Relaxed structures from a DFT study of Be on Si's site at the Si core of the basal 90° Shockley partial in SiC (P63mc)

They can include metastable forms and reference structures, such as a clean host or a free molecule. Learned potentials proposed many of the starting structures, and made any amorphous part.

The defect in the dipole's cell (BeC448Si447), relaxed in r2SCAN:
896
Lattice="19.5527 -20.1928 -1.5565 17.7566 20.1928 1.5522 0 0 12.3107" pbc="T T T"
Si 8.976 -2.386 -0.185
C 8.89 -5.503 -0.063
C 17.565 -17.966 -0.002
Si 19.359 -17.342 -0.001
C 19.447 -15.45 -0.005
Si 15.92 -14.801 -0.005
Si 21.236 -14.825 -0.008
C 15.966 -12.909 -0.009
C 21.28 -12.922 -0.011
Si 14.197 -12.284 -0.004
Si 19.507 -12.29 -0.009
Si 24.85 -12.312 -0.019
C 14.203 -10.405 -0.011
C 19.519 -10.397 -0.01
C 24.864 -10.399 -0.015
Si 12.427 -9.795 -0.012
Si 17.739 -9.768 -0.009
Si 23.082 -9.757 -0.012
Si 28.432 -9.764 -0.017
C 12.412 -7.917 -0.019
C 17.722 -7.874 -0.01
C 23.076 -7.845 -0.011
C 28.442 -7.833 -0.011
Si 8.884 -7.353 -0.035
Si 14.171 -7.285 -0.012
Si 19.49 -7.242 -0.01
Si 24.857 -7.2 -0.011
Si 30.234 -7.21 -0.016
C 14.132 -5.406 -0.01
C 19.44 -5.35 -0.01
C 24.83 -5.286 -0.008
C 30.26 -5.291 -0.018
Si 10.646 -4.888 -0.019
Si 5.409 -4.811 -0.02
Si 15.876 -4.749 -0.008
Si 21.204 -4.705 -0.013
Si 32.081 -4.693 -0.008
Si 26.618 -4.622 0.024
C 10.654 -3.056 -0.009
C 5.489 -2.925 -0.017
C 15.778 -2.857 -0.002
C 21.094 -2.808 -0.016
C 32.16 -2.79 -0.01
Si 13.992 -2.255 0.001
Si 3.789 -2.237 0.014
Si 19.272 -2.197 -0.01
Si 24.646 -2.113 0.003
Si 30.375 -2.108 -0.023
C 13.789 -0.367 0.025
C 19.067 -0.311 -0.007
C 35.993 -0.303 0.013
Si 0.489 0.324 0.024
C 26.564 -2.686 0.079
C 4.052 -0.345 0.076
Si 5.931 0.243 0.125
Si 11.994 0.228 0.07
Si 27.166 0.563 0.311
Si 9.407 0.203 1.202
C 8.072 -3.027 1.363
Si 25.079 0.563 1.384
C 8.968 2.095 1.413
C 20.225 -17.98 1.539
Si 22.034 -17.362 1.54
C 22.115 -15.466 1.532
C 16.794 -15.436 1.533
Si 23.916 -14.852 1.523
Si 18.573 -14.81 1.532
C 13.322 -12.895 1.531
C 18.618 -12.914 1.529
C 23.951 -12.94 1.522
Si 16.848 -12.287 1.529
Si 22.175 -12.297 1.526
C 11.548 -10.414 1.527
C 16.857 -10.401 1.528
C 22.19 -10.395 1.527
C 27.539 -10.41 1.522
Si 9.774 -9.809 1.523
Si 15.08 -9.78 1.528
Si 20.406 -9.763 1.528
Si 25.759 -9.757 1.524
C 9.765 -7.942 1.511
C 15.064 -7.895 1.526
C 20.393 -7.862 1.528
C 25.762 -7.833 1.527
Si 11.53 -7.327 1.526
Si 16.824 -7.258 1.528
Si 22.168 -7.226 1.527
Si 27.548 -7.192 1.532
C 6.256 -5.454 1.517
C 11.51 -5.464 1.529
C 16.775 -5.371 1.53
C 22.123 -5.329 1.528
C 27.557 -5.269 1.543
Si 8.03 -4.877 1.458
Si 13.243 -4.788 1.529
Si 18.529 -4.726 1.529
Si 23.896 -4.674 1.529
Si 29.383 -4.662 1.534
C 2.886 -2.87 1.545
C 13.17 -2.896 1.54
C 18.418 -2.832 1.53
C 23.786 -2.776 1.532
C 29.449 -2.761 1.539
Si 6.373 -2.358 1.528
Si 11.398 -2.312 1.525
Si 16.614 -2.217 1.538
Si 21.946 -2.172 1.528
Si 33.103 -2.178 1.536
C 21.709 -0.289 1.527
C 33.31 -0.283 1.532
Si 19.903 0.331 1.537
Si 35.139 0.342 1.544
Si 29.914 0.457 1.517
C 14.385 2.177 1.548
C 19.729 2.222 1.537
C 24.905 2.406 1.528
Si 5.179 2.796 1.547
Si 10.753 2.756 1.515
Si 16.157 2.821 1.543
Si 21.472 2.87 1.532
C 5.246 4.697 1.537
C 10.688 4.659 1.53
C 16.069 4.712 1.54
C 21.397 4.752 1.54
C 31.91 4.774 1.549
Si 7.054 5.306 1.509
Si 12.47 5.314 1.538
Si 17.839 5.355 1.539
Si 23.148 5.41 1.544
C 7.076 7.229 1.527
C 12.443 7.225 1.54
C 17.798 7.251 1.541
C 23.118 7.288 1.544
C 28.422 7.318 1.541
Si 10.654 7.851 1.537
Si 16.013 7.869 1.542
Si 21.343 7.89 1.542
Si 26.656 7.914 1.546
C 10.657 9.77 1.542
C 16.007 9.764 1.544
C 21.328 9.768 1.541
C 26.643 9.778 1.537
Si 14.229 10.4 1.544
Si 19.558 10.397 1.543
Si 24.869 10.384 1.539
C 14.251 12.307 1.549
C 19.571 12.288 1.546
C 24.866 12.253 1.535
Si 16.04 12.929 1.549
Si 21.347 12.9 1.543
C 21.389 14.782 1.545
Si 27.658 -2.103 1.584
C 11.158 -0.422 1.592
C 1.339 -0.317 1.558
C 16.399 -0.331 1.555
Si 3.149 0.303 1.572
Si 14.575 0.284 1.581
C 3.349 2.194 1.555
C 30.074 2.279 1.551
Si 31.803 2.888 1.552
Si 26.668 3.024 1.575
C 26.658 4.865 1.56
Si 28.442 5.435 1.581
C 16.094 14.824 1.554
Si 17.891 15.45 1.553
C 18 17.348 1.561
Si 16.25 17.995 1.561
C 28.154 -0.243 1.661
C 6.745 -0.522 1.761
C 8.278 -0.526 2.473
Si 8.809 -2.357 2.906
Si 8.884 -7.34 3.045
C 8.879 -5.479 3.02
Si 10.619 -4.832 3.049
Si 24.698 -2.119 3.039
C 24.452 -0.228 2.997
Si 22.568 0.37 3.045
Si 7.941 2.718 2.972
C 7.953 4.641 3.026
C 17.564 -17.965 3.072
Si 19.358 -17.341 3.074
C 19.446 -15.449 3.071
Si 15.928 -14.793 3.07
Si 21.235 -14.823 3.068
C 15.968 -12.906 3.07
C 21.279 -12.921 3.066
Si 14.198 -12.286 3.065
Si 19.506 -12.29 3.068
Si 24.853 -12.313 3.058
C 14.205 -10.408 3.068
C 19.519 -10.397 3.067
C 24.866 -10.4 3.063
Si 12.43 -9.799 3.063
Si 17.738 -9.77 3.067
Si 23.083 -9.757 3.065
Si 28.432 -9.764 3.063
C 12.419 -7.927 3.059
C 17.721 -7.875 3.067
C 23.078 -7.844 3.066
C 28.442 -7.834 3.072
Si 14.173 -7.286 3.063
Si 19.489 -7.243 3.067
Si 24.86 -7.201 3.066
Si 30.235 -7.213 3.075
C 14.135 -5.407 3.063
C 19.438 -5.352 3.068
C 24.837 -5.287 3.065
C 30.262 -5.296 3.085
Si 5.41 -4.817 3.066
Si 15.875 -4.748 3.069
Si 21.202 -4.708 3.066
Si 32.084 -4.699 3.078
Si 26.628 -4.623 3.072
C 5.495 -2.939 3.075
C 10.576 -2.936 3.056
C 15.774 -2.853 3.075
C 21.087 -2.814 3.065
C 32.167 -2.795 3.086
C 26.591 -2.68 3.075
Si 3.784 -2.247 3.083
Si 13.982 -2.249 3.084
Si 19.268 -2.199 3.07
Si 30.387 -2.134 3.09
C 13.704 -0.366 3.138
C 3.97 -0.349 3.114
C 19.056 -0.314 3.069
C 35.991 -0.303 3.084
C 30.68 -0.245 3.085
Si 5.765 0.24 3.149
Si 0.498 0.322 3.099
Si 17.253 0.311 3.083
Si 32.53 0.387 3.081
C 6.066 2.131 3.069
C 11.664 2.119 3.086
C 17.074 2.204 3.079
C 22.361 2.252 3.074
C 32.684 2.257 3.089
C 27.45 2.375 3.107
Si 13.455 2.781 3.088
Si 18.829 2.845 3.075
Si 24.077 2.944 3.085
Si 34.464 2.872 3.086
Be 29.294 2.976 3.065
C 13.378 4.68 3.079
C 18.742 4.731 3.077
C 24.03 4.81 3.095
C 29.28 4.818 3.089
Si 9.758 5.277 3.064
Si 15.158 5.334 3.08
Si 20.502 5.376 3.078
Si 31.015 5.402 3.083
Si 25.788 5.45 3.1
C 9.757 7.206 3.075
C 15.122 7.238 3.081
C 20.463 7.264 3.08
C 25.769 7.316 3.089
Si 7.976 7.861 3.069
Si 13.333 7.858 3.081
Si 18.684 7.879 3.08
Si 23.997 7.907 3.083
Si 29.307 7.905 3.084
C 13.332 9.765 3.083
C 18.672 9.766 3.081
C 23.982 9.773 3.078
Si 11.553 10.415 3.081
Si 16.899 10.399 3.083
Si 22.212 10.392 3.08
C 11.568 12.34 3.085
C 16.918 12.297 3.086
C 22.216 12.273 3.081
Si 13.366 12.948 3.086
Si 18.7 12.919 3.086
Si 23.991 12.869 3.074
C 18.752 14.809 3.089
C 13.409 14.851 3.09
Si 20.539 15.428 3.087
Si 15.219 15.467 3.091
C 15.318 17.368 3.096
Si 18.909 17.98 3.1
Si 11.823 0.219 3.187
Si 27.618 0.644 3.18
Si 8.339 0.213 4.294
C 8.058 -3.006 4.496
C 8.795 2.081 4.503
C 20.225 -17.978 4.612
Si 22.033 -17.359 4.614
C 22.115 -15.464 4.606
C 16.797 -15.435 4.61
Si 23.915 -14.85 4.598
Si 18.576 -14.81 4.61
C 13.319 -12.892 4.61
C 18.619 -12.914 4.608
C 23.951 -12.939 4.597
Si 16.849 -12.286 4.607
Si 22.175 -12.296 4.603
C 11.549 -10.41 4.604
C 16.857 -10.4 4.607
C 22.19 -10.394 4.604
C 27.538 -10.412 4.599
Si 9.774 -9.808 4.597
Si 15.081 -9.778 4.604
Si 20.407 -9.762 4.605
Si 25.759 -9.756 4.602
C 9.766 -7.944 4.584
C 15.063 -7.892 4.604
C 20.394 -7.86 4.606
C 25.761 -7.831 4.605
Si 11.529 -7.324 4.589
Si 16.823 -7.258 4.606
Si 22.171 -7.223 4.605
Si 27.544 -7.184 4.611
C 6.257 -5.46 4.598
C 11.509 -5.458 4.582
C 16.774 -5.371 4.607
C 22.13 -5.324 4.604
C 27.539 -5.248 4.622
Si 8.022 -4.868 4.556
Si 13.249 -4.799 4.603
Si 18.528 -4.727 4.607
Si 23.907 -4.668 4.601
Si 29.346 -4.626 4.615
C 2.889 -2.864 4.624
C 13.184 -2.918 4.612
C 18.416 -2.834 4.608
C 23.82 -2.764 4.59
C 29.355 -2.664 4.622
Si 11.417 -2.365 4.626
Si 6.377 -2.299 4.61
Si 16.615 -2.218 4.614
Si 21.958 -2.173 4.595
Si 33.123 -2.179 4.618
C 1.355 -0.317 4.646
C 16.412 -0.331 4.62
C 21.714 -0.292 4.573
C 33.343 -0.284 4.619
Si 14.599 0.286 4.638
Si 19.903 0.33 4.597
Si 35.154 0.341 4.624
Si 25.159 0.437 4.579
Si 30.171 0.588 4.622
C 3.364 2.189 4.638
C 14.401 2.18 4.621
C 19.727 2.221 4.612
C 24.959 2.304 4.63
C 30.086 2.349 4.646
Si 10.684 2.683 4.598
Si 5.199 2.782 4.63
Si 16.164 2.824 4.618
Si 21.468 2.87 4.61
Si 31.84 2.926 4.619
C 10.654 4.618 4.61
C 5.253 4.687 4.617
C 16.073 4.713 4.617
C 21.395 4.753 4.616
C 26.661 4.84 4.644
C 31.917 4.793 4.625
Si 7.061 5.293 4.588
Si 12.452 5.294 4.615
Si 17.842 5.357 4.617
Si 23.143 5.422 4.622
Si 28.442 5.425 4.601
C 7.078 7.221 4.604
C 12.435 7.214 4.617
C 17.799 7.252 4.618
C 23.114 7.295 4.621
C 28.422 7.312 4.629
Si 10.652 7.852 4.614
Si 16.014 7.869 4.619
Si 21.34 7.893 4.619
Si 26.657 7.913 4.625
C 10.657 9.77 4.619
C 16.007 9.765 4.621
C 21.327 9.769 4.619
C 26.643 9.776 4.615
Si 14.23 10.402 4.621
Si 19.557 10.398 4.621
Si 24.87 10.386 4.616
C 14.251 12.31 4.624
C 19.57 12.288 4.623
C 24.867 12.257 4.612
Si 16.04 12.93 4.625
Si 21.347 12.899 4.621
C 16.094 14.826 4.628
C 21.388 14.78 4.623
Si 17.891 15.452 4.629
C 17.999 17.35 4.637
Si 16.248 17.995 4.636
Si 27.449 -2.074 4.656
C 6.593 -0.402 4.69
C 27.127 -0.192 4.742
Si 3.176 0.298 4.671
Si 26.683 2.989 4.654
C 11.027 -0.535 4.836
C 9.484 -0.555 5.513
Si 8.975 -2.386 5.971
C 17.576 -17.965 6.149
C 19.45 -15.449 6.148
Si 15.933 -14.796 6.15
Si 21.239 -14.824 6.146
C 15.967 -12.906 6.148
C 21.281 -12.921 6.143
Si 14.201 -12.277 6.145
Si 19.508 -12.289 6.145
Si 24.851 -12.311 6.136
C 14.203 -10.402 6.144
C 19.52 -10.396 6.144
C 24.865 -10.399 6.141
Si 12.428 -9.792 6.141
Si 17.74 -9.768 6.144
Si 23.083 -9.756 6.143
Si 28.432 -9.765 6.139
C 12.412 -7.916 6.137
C 17.722 -7.874 6.144
C 23.078 -7.843 6.144
C 28.442 -7.834 6.145
Si 8.884 -7.353 6.12
Si 14.171 -7.284 6.143
Si 19.49 -7.242 6.144
Si 24.86 -7.198 6.144
Si 30.236 -7.214 6.142
C 8.89 -5.503 6.093
C 14.132 -5.406 6.146
C 19.44 -5.351 6.145
C 24.836 -5.281 6.146
C 30.265 -5.298 6.141
Si 10.646 -4.888 6.136
Si 5.409 -4.811 6.135
Si 15.876 -4.749 6.147
Si 21.204 -4.706 6.142
C 10.654 -3.056 6.146
C 5.489 -2.924 6.138
C 21.093 -2.81 6.136
Si 19.271 -2.198 6.144
Si 30.389 -2.141 6.149
C 19.066 -0.313 6.146
C 24.296 -0.256 6.074
C 30.669 -0.255 6.147
Si 22.521 0.358 6.111
C 11.69 2.12 6.141
C 22.353 2.248 6.145
Si 7.952 2.722 6.091
C 7.956 4.644 6.126
Si 9.758 5.281 6.144
Si 7.976 7.86 6.146
Si 19.367 -17.341 6.152
Si 32.087 -4.701 6.15
Si 26.626 -4.613 6.177
C 15.777 -2.857 6.153
C 32.172 -2.796 6.151
C 26.588 -2.662 6.223
Si 13.991 -2.255 6.157
Si 3.789 -2.237 6.169
Si 24.664 -2.118 6.151
C 13.788 -0.367 6.181
C 4.052 -0.345 6.23
C 36.004 -0.304 6.157
Si 11.993 0.228 6.225
Si 0.495 0.324 6.173
Si 17.248 0.311 6.162
Si 32.54 0.38 6.163
C 6.097 2.14 6.186
C 17.072 2.203 6.159
C 32.692 2.258 6.163
C 27.512 2.38 6.225
Si 13.467 2.793 6.151
Si 18.829 2.842 6.154
Si 24.068 2.945 6.152
Si 34.474 2.872 6.165
Si 29.269 2.951 6.179
C 13.383 4.687 6.154
C 18.742 4.729 6.155
C 24.028 4.809 6.155
C 29.289 4.819 6.174
Si 15.161 5.337 6.154
Si 20.502 5.375 6.156
Si 25.787 5.448 6.172
Si 31.053 5.422 6.164
C 9.758 7.209 6.152
C 15.124 7.239 6.157
C 20.463 7.264 6.158
C 25.767 7.314 6.165
Si 13.334 7.857 6.155
Si 18.683 7.879 6.158
Si 23.995 7.906 6.16
Si 29.305 7.916 6.157
C 13.334 9.763 6.158
C 18.671 9.766 6.159
C 23.983 9.773 6.156
Si 11.555 10.41 6.159
Si 16.898 10.399 6.16
Si 22.212 10.392 6.158
C 11.574 12.328 6.163
C 16.918 12.298 6.163
C 22.216 12.272 6.158
Si 13.369 12.945 6.165
Si 18.7 12.919 6.163
Si 23.992 12.867 6.153
C 13.417 14.846 6.169
C 18.752 14.81 6.166
Si 20.539 15.431 6.165
Si 15.225 15.465 6.169
C 15.329 17.364 6.175
Si 18.911 17.98 6.179
Si 5.931 0.243 6.28
Si 27.221 0.574 6.522
Si 9.407 0.203 7.357
C 8.072 -3.026 7.518
Si 25.109 0.542 7.548
Si 8.03 -4.876 7.613
C 8.967 2.095 7.569
C 20.229 -17.98 7.694
Si 22.036 -17.362 7.696
C 22.116 -15.466 7.687
C 16.803 -15.433 7.688
Si 23.916 -14.852 7.679
Si 18.579 -14.808 7.687
C 13.323 -12.882 7.686
C 18.62 -12.912 7.684
C 23.951 -12.939 7.677
Si 16.852 -12.283 7.685
Si 22.175 -12.296 7.682
C 11.548 -10.409 7.682
C 16.859 -10.398 7.683
C 22.19 -10.394 7.682
C 27.539 -10.41 7.677
Si 9.773 -9.806 7.678
Si 15.082 -9.778 7.683
Si 20.407 -9.763 7.683
Si 25.759 -9.756 7.679
C 9.765 -7.941 7.666
C 15.064 -7.893 7.681
C 20.393 -7.861 7.683
C 25.763 -7.832 7.682
Si 11.531 -7.325 7.681
Si 16.824 -7.258 7.683
Si 22.168 -7.225 7.683
Si 27.549 -7.19 7.687
C 6.256 -5.454 7.672
C 11.51 -5.463 7.684
C 16.775 -5.371 7.685
C 22.124 -5.329 7.682
C 27.558 -5.266 7.697
Si 13.243 -4.788 7.684
Si 18.529 -4.727 7.684
Si 23.897 -4.674 7.682
Si 29.386 -4.663 7.693
C 2.887 -2.87 7.699
C 13.17 -2.896 7.696
C 18.418 -2.833 7.684
C 23.79 -2.777 7.676
C 29.459 -2.765 7.7
Si 6.372 -2.357 7.683
Si 11.398 -2.312 7.681
Si 16.614 -2.217 7.693
Si 21.949 -2.174 7.677
Si 33.123 -2.181 7.696
C 11.158 -0.421 7.747
C 1.34 -0.316 7.712
C 16.399 -0.331 7.709
C 21.719 -0.291 7.666
C 33.371 -0.288 7.684
Si 3.149 0.303 7.727
Si 14.575 0.284 7.736
Si 19.908 0.33 7.684
Si 35.169 0.339 7.695
Si 29.942 0.404 7.724
C 3.35 2.195 7.71
C 14.385 2.177 7.703
C 19.73 2.221 7.691
C 30.081 2.288 7.728
C 24.916 2.387 7.699
Si 5.179 2.796 7.702
Si 10.753 2.756 7.67
Si 16.156 2.821 7.697
Si 21.472 2.868 7.688
Si 31.854 2.897 7.711
C 5.246 4.697 7.692
C 10.688 4.659 7.686
C 16.069 4.712 7.695
C 21.397 4.751 7.694
C 31.917 4.779 7.705
C 26.661 4.858 7.726
Si 7.054 5.306 7.664
Si 12.47 5.314 7.694
Si 17.839 5.355 7.694
Si 23.147 5.41 7.701
Si 28.427 5.461 7.702
C 7.076 7.229 7.682
C 12.443 7.225 7.695
C 17.798 7.251 7.696
C 23.117 7.287 7.699
C 28.424 7.325 7.7
Si 10.654 7.851 7.693
Si 16.013 7.869 7.697
Si 21.342 7.89 7.697
Si 26.651 7.918 7.701
C 10.658 9.77 7.697
C 16.007 9.764 7.699
C 21.328 9.768 7.697
C 26.643 9.78 7.693
Si 14.229 10.4 7.699
Si 19.558 10.397 7.698
Si 24.868 10.386 7.694
C 14.251 12.307 7.703
C 19.571 12.288 7.701
C 24.866 12.253 7.69
Si 16.04 12.928 7.703
Si 21.347 12.9 7.698
C 16.095 14.823 7.707
C 21.389 14.782 7.7
Si 17.892 15.45 7.707
C 18.002 17.346 7.715
Si 16.254 17.994 7.714
Si 27.67 -2.087 7.757
Si 26.663 3.01 7.752
C 6.744 -0.522 7.916
C 28.174 -0.234 7.888
C 8.277 -0.526 8.628
Si 8.809 -2.357 9.062
C 24.42 -0.235 9.137
Si 7.94 2.718 9.128
C 17.572 -17.964 9.23
Si 19.361 -17.34 9.231
C 19.448 -15.448 9.227
Si 15.943 -14.783 9.228
Si 21.236 -14.823 9.224
C 15.974 -12.898 9.225
C 21.279 -12.92 9.221
Si 14.203 -12.279 9.228
Si 19.507 -12.289 9.224
Si 24.853 -12.313 9.214
C 14.206 -10.405 9.223
C 19.519 -10.396 9.223
C 24.866 -10.4 9.218
Si 12.43 -9.796 9.221
Si 17.739 -9.768 9.223
Si 23.083 -9.757 9.221
Si 28.432 -9.763 9.219
C 12.419 -7.926 9.215
C 17.721 -7.874 9.223
C 23.077 -7.845 9.221
C 28.442 -7.832 9.227
Si 8.884 -7.34 9.201
Si 14.174 -7.285 9.219
Si 19.489 -7.242 9.222
Si 24.859 -7.2 9.221
Si 30.235 -7.211 9.232
C 8.879 -5.478 9.176
C 14.135 -5.407 9.219
C 19.438 -5.351 9.223
C 24.834 -5.288 9.219
C 30.264 -5.294 9.243
Si 5.409 -4.817 9.222
Si 10.619 -4.832 9.205
Si 15.876 -4.747 9.224
Si 21.203 -4.707 9.22
Si 32.089 -4.702 9.235
Si 26.624 -4.622 9.225
C 5.495 -2.939 9.23
C 10.576 -2.936 9.211
C 15.775 -2.853 9.23
C 21.089 -2.813 9.217
C 32.184 -2.807 9.243
C 26.577 -2.688 9.222
Si 3.783 -2.247 9.239
Si 13.983 -2.249 9.239
Si 19.27 -2.199 9.223
Si 24.689 -2.117 9.19
Si 30.417 -2.114 9.239
C 19.059 -0.314 9.218
C 30.826 -0.254 9.201
C 36.001 -0.303 9.245
Si 17.255 0.311 9.235
Si 22.564 0.365 9.191
Si 32.566 0.364 9.232
C 6.066 2.131 9.225
C 11.664 2.119 9.241
C 17.073 2.204 9.233
C 22.356 2.249 9.228
C 32.71 2.254 9.242
Si 13.455 2.781 9.243
Si 18.827 2.844 9.228
Si 24.072 2.935 9.247
Si 34.482 2.872 9.241
C 7.953 4.641 9.182
C 13.378 4.68 9.234
C 18.741 4.731 9.231
C 24.029 4.805 9.249
C 29.296 4.855 9.241
Si 9.758 5.277 9.22
Si 15.158 5.334 9.235
Si 20.5 5.376 9.232
Si 31.066 5.437 9.243
C 9.757 7.207 9.23
C 15.122 7.238 9.236
C 20.462 7.264 9.234
C 25.767 7.318 9.244
Si 7.976 7.861 9.225
Si 13.333 7.858 9.236
Si 18.683 7.879 9.235
Si 23.993 7.909 9.238
Si 29.307 7.919 9.239
C 13.332 9.765 9.239
C 18.671 9.766 9.237
C 23.982 9.775 9.234
Si 11.553 10.414 9.238
Si 16.899 10.399 9.238
Si 22.211 10.393 9.235
C 11.57 12.338 9.243
C 16.918 12.297 9.241
C 22.216 12.273 9.236
Si 13.368 12.946 9.242
Si 18.7 12.918 9.241
Si 23.991 12.87 9.229
C 13.414 14.846 9.246
C 18.753 14.808 9.245
Si 20.539 15.428 9.242
Si 15.224 15.464 9.248
C 13.704 -0.366 9.293
C 3.968 -0.349 9.27
Si 5.764 0.24 9.305
Si 11.823 0.219 9.342
Si 0.502 0.323 9.257
C 27.524 2.384 9.294
Si 29.278 3.005 9.258
Si 25.781 5.455 9.258
C 15.331 17.362 9.252
Si 18.91 17.98 9.255
Si 27.879 0.578 9.593
Si 8.339 0.213 10.45
Si 29.969 0.549 10.648
C 9.766 -7.943 10.739
Si 11.529 -7.324 10.745
C 11.509 -5.458 10.737
Si 8.021 -4.868 10.712
C 8.057 -3.006 10.652
C 23.815 -2.763 10.745
C 21.704 -0.291 10.725
Si 19.9 0.33 10.75
Si 25.116 0.395 10.737
C 8.795 2.081 10.659
Si 7.061 5.293 10.744
C 20.223 -17.978 10.771
Si 22.031 -17.359 10.771
C 22.114 -15.464 10.762
C 16.798 -15.435 10.768
Si 23.915 -14.85 10.754
Si 18.575 -14.81 10.767
C 13.319 -12.89 10.764
C 18.619 -12.914 10.763
C 23.951 -12.939 10.753
Si 16.851 -12.284 10.766
Si 22.175 -12.296 10.759
C 11.549 -10.41 10.759
C 16.858 -10.399 10.763
C 22.19 -10.395 10.76
C 27.538 -10.411 10.754
Si 9.774 -9.808 10.754
Si 15.081 -9.778 10.763
Si 20.407 -9.762 10.761
Si 25.759 -9.756 10.757
C 15.063 -7.892 10.76
C 20.394 -7.86 10.761
C 25.761 -7.831 10.761
Si 16.824 -7.258 10.762
Si 22.17 -7.223 10.76
Si 27.544 -7.182 10.766
C 6.257 -5.46 10.754
C 16.775 -5.371 10.763
C 22.128 -5.324 10.759
C 27.535 -5.246 10.776
Si 13.25 -4.799 10.758
Si 18.529 -4.726 10.762
Si 23.905 -4.668 10.756
Si 29.339 -4.609 10.766
C 2.889 -2.864 10.78
C 13.184 -2.918 10.767
C 18.418 -2.832 10.763
C 29.336 -2.635 10.766
Si 11.417 -2.365 10.781
Si 6.376 -2.299 10.766
Si 16.616 -2.218 10.769
Si 21.955 -2.17 10.75
Si 33.128 -2.176 10.775
Si 27.383 -2.065 10.818
C 6.593 -0.402 10.846
C 1.352 -0.316 10.807
C 16.414 -0.331 10.775
C 33.36 -0.285 10.783
Si 3.175 0.299 10.829
Si 14.601 0.286 10.793
Si 35.155 0.34 10.786
C 3.363 2.189 10.795
C 14.401 2.18 10.776
C 19.721 2.221 10.765
C 24.956 2.29 10.776
C 30.136 2.394 10.78
Si 10.684 2.683 10.754
Si 5.199 2.782 10.786
Si 16.164 2.824 10.773
Si 21.462 2.869 10.764
Si 31.886 2.938 10.785
Si 26.667 2.987 10.819
C 10.655 4.618 10.765
C 5.253 4.687 10.773
C 16.073 4.713 10.772
C 21.392 4.753 10.77
C 26.658 4.843 10.797
C 31.937 4.809 10.779
Si 12.452 5.294 10.77
Si 17.842 5.357 10.772
Si 23.139 5.423 10.775
Si 28.426 5.449 10.795
C 7.078 7.221 10.76
C 12.435 7.214 10.773
C 17.8 7.252 10.774
C 23.112 7.296 10.775
C 28.423 7.318 10.779
Si 10.652 7.852 10.77
Si 16.015 7.869 10.774
Si 21.339 7.893 10.774
Si 26.651 7.918 10.78
C 10.657 9.77 10.774
C 16.007 9.764 10.776
C 21.326 9.77 10.774
C 26.643 9.779 10.77
Si 14.23 10.402 10.777
Si 19.557 10.398 10.776
Si 24.869 10.388 10.772
C 14.252 12.309 10.781
C 19.57 12.288 10.779
C 24.867 12.258 10.767
Si 16.041 12.929 10.781
Si 21.346 12.899 10.776
C 16.096 14.823 10.785
C 21.387 14.781 10.779
Si 17.892 15.451 10.785
C 18.003 17.349 10.793
Si 16.254 17.994 10.794
C 26.886 -0.235 10.928
C 11.027 -0.535 10.991
C 9.484 -0.555 11.668
C 24.24 -0.258 12.247
Si 7.952 2.722 12.247
C 30.637 -0.229 12.253
Si 17.248 0.311 12.318
Si 22.495 0.357 12.276
Si 32.481 0.381 12.29
C 6.097 2.14 12.341
C 11.691 2.12 12.297
C 17.071 2.203 12.315
C 22.343 2.249 12.296
C 32.696 2.258 12.321
Si 13.467 2.793 12.307
Si 18.828 2.842 12.309
Si 24.059 2.947 12.295
Si 34.469 2.868 12.321
C 7.956 4.644 12.281
C 13.383 4.687 12.31
C 18.742 4.729 12.311
C 24.024 4.812 12.304
C 29.288 4.821 12.327
Si 9.758 5.281 12.3
Si 15.161 5.337 12.31
Si 20.502 5.375 12.311
Si 31.054 5.421 12.325
Si 25.782 5.454 12.33
C 9.758 7.209 12.307
C 15.124 7.239 12.312
C 20.463 7.264 12.313
C 25.766 7.319 12.318
Si 7.976 7.861 12.302
Si 13.334 7.857 12.311
Si 18.684 7.879 12.313
Si 23.994 7.908 12.315
Si 29.305 7.916 12.321
C 13.333 9.763 12.314
C 18.671 9.766 12.315
C 23.982 9.775 12.311
Si 11.555 10.411 12.314
Si 16.899 10.398 12.316
Si 22.211 10.393 12.313
C 11.574 12.329 12.319
C 16.918 12.298 12.32
C 22.216 12.272 12.314
Si 13.369 12.945 12.321
Si 18.7 12.919 12.319
Si 23.992 12.867 12.309
C 13.417 14.844 12.327
C 18.752 14.81 12.323
Si 20.539 15.431 12.321
Si 15.225 15.464 12.326
C 15.333 17.362 12.331
Si 18.91 17.981 12.336
C 27.511 2.369 12.36
Si 29.28 2.948 12.36
